1. MgY2Ni2 (P4/mbm): PBE volume 20.2 Å3/atom